At the ωB97M-V/C-PCM//B3LYP-D4 level, the wet-etch scission of the Si-N bond in the silicon oxynitride cluster Si(OSiH3)2(NH2)-NHSiH3 by HF plus HCl (3 extra explicit H2O, [preassociated etchant] = 1 M, associative mechanism) (remark: this method missed its lab check; the change with temperature is unreliable; probably overstates the barrier, as another protonated group would leave first; another path, with a much lower barrier, may be taken instead; ωB97M-V's Si-N barriers are far below those from measured etch rates) shows a log10 of the Eyring rate per bond in s⁻¹ (80 °C, 1 mol/L of preassociated etchant) of 8.6. At the r2SCAN level, Sc_Mg–V_Mg in MgO (space group Fm-3m, no. 225) (charge -1, atom: O with 5 Mg at 1.98 to 2.05 Å, 2.2 Å from the defect) shows a Bader charge of O (ground state) of -1.64 e and a change in the Bader charge of O (from the perfect crystal) of 0.03 e.